gas-phase dissociation NbPhCl4 → NbPhCl3 + Cl; PBE0-D3(BJ)//ωB97X-D3(BJ) (remark: not checked against measurements); bond dissociation energy at 0 K: 3.12 eV
interstitial C close to the interfaces between SiO$_{2}$ and both polar basal faces of 4H-SiC (model 3), 4.9 Å into the amorphous SiO2 from interface 1, the Si face, (0001), of 4H-SiC against SiO2, bonded to 1 O + 1 Si at charge +2, bonded to 1 O + 2 Si at charge -1; HSE06 (remark: one site in one model; includes a wider rearrangement of the stack; this method missed its lab check); transition level above valence band of 4H-SiC (0/-1): 2.64 eV; transition level below conduction band of 4H-SiC (0/-1): 0.49 eV; transition level above valence band of amorphous SiO2 (0/-1): 5.31 eV; transition level below conduction band of amorphous SiO2 (0/-1): 2.17 eV
zinc blende GaN co-doped with 16.7% Be and 16.7% Zr on the cation sites, stress-free, one quasi-random Ga32Be8Zr8N48 cell; HSE06 on r2SCAN+rVV10 geometries (remark: not checked against measurements; sensitive to the k-mesh or electronic state); energy relative to the wurtzite phase: 32.2 meV per formula unit
gaseous IrO2I2, name: diiododioxoiridium; binary-encounter-Bethe (BEB) theory on G0W0 levels//ωB97X-D3(BJ) (remark: not checked against measurements); total electron-impact ionization cross section at 70 eV: 18.4 Å²; total electron-impact ionization cross section at 100 eV: 17.7 Å²; total electron-impact ionization cross section at 200 eV: 13.9 Å²; total electron-impact ionization cross section at 500 eV: 8.15 Å²; total electron-impact ionization cross section at 1000 eV: 4.94 Å²
monoclinic HfO$_{2}$, $\mathrm{In_{Hf}}$–$\mathrm{Ti_{Hf}}$ complex, charge 0, spin 1/2, about C1 symmetry, nucleus: Hf with 7 O at 2.03 to 2.24 Å, 3.94 Å from the atom with the most spin; DD-PBE0 on HSE06 geometries (remark: hardly checked against measurements for such a metal; a lower, rearranged state exists; the isotropic part lacks core polarization); isotropic ¹⁷⁷Hf hyperfine coupling a: -2.00 MHz; axial ¹⁷⁷Hf hyperfine coupling b (A∥ = a + 2b): -0.05 MHz
wurtzite GaN with In on 16.7% of the cation sites, (0001) film at +1% biaxial strain, one quasi-random Ga40In8N48 cell, lowest unconstrained path found for polarization reversal in 48 formula units; PBEsol (remark: not checked against measurements); switching barrier: 105.9 meV per formula unit
amorphous In-Ga-Zn oxide (In:Ga:Zn = 2:3:1), mean spectrum of 8 random O atoms, defect-free, quenched sample 3, 1 eV broadening, energy scale calibrated to ZnO's measured peak; r2SCAN with half a core hole (remark: not checked against measurements; a learned potential made the glass); peak cross-section of the O K-edge absorption (the only peak): 0.99 Mb
amorphous 3:1:2 indium-gallium-zinc oxide, O atom (bonded to 4 In; 2.55 Å from the defect) at an O vacancy (charge +2; the missing O was bonded to 2 In, 1 Ga and 1 Zn; nearest metals In at 1.9 Å, Ga at 2.0 Å, In at 2.6 Å, In at 2.9 Å and Zn at 3.2 Å); r2SCAN (remark: such values missed their lab check; a learned potential made the glass; includes a lasting rearrangement of the glass; the sign means little, as η is near 1); quadrupole coupling C_Q of ¹⁷O: -2.68 MHz; field-gradient asymmetry η: 0.96
monoclinic Ga$_{2}$O$_{3}$, $\mathrm{Fe_{Ga}}$–$\mathrm{Zr_{Ga}}$ complex, in its lowest form at each charge; DD-r2SCAN (remark: not checked against measurements); relaxation volume (charge 0): 13.2 Å³
clean InN(11-20), reaction H2O(g) → OH* + H* (dissociative adsorption; OH goes to the In atom and H to the N atom) at two bonded surface atoms (bare In and bare N), 1.40 nm² cell; r2SCAN+rVV10; O-In distance at the transition state (a bond that the reaction forms): 2.22 Å; H-N distance at the transition state (a bond that the reaction forms): 1.36 Å; O-H distance at the transition state (a bond that the reaction breaks): 1.20 Å; lower bound on the transition state's imaginary frequency: 1118 cm-1
a-Si$_{2}$N$_{2}$O whose surface holds 1.7 NH$_{2}$, 3.4 OH and 3.4 NH per nm², C atom (in C2HF3O2; bonded to 3 F and C) of reacted CF3COOH (inserted into a surface Si-N bond), coverage 0.85 per nm²; HSE06 ΔSCF on r2SCAN+rVV10 geometries (remark: not checked against measurements; one small patch, and a learned potential made the glass; the surface is metastable, as it has a lower form; other products may be lower); core-level C 1s binding-energy shift (relative to C bonded to 3 F and C in gaseous CF3COOH): -1.87 eV
2 F at a regular Si–Si bond near the interface of SiO$_{2}$ on Si$_{0.5}$Ge$_{0.5}$(001) held at the Si lattice constant by strain, 1.6 Å into the Si0.5Ge0.5 from interface 1; HISS (remark: one site in one model; not checked against measurements); binding energy (positive if bound) relative to 2 free F atoms (charge +1 before and after): 9.97 eV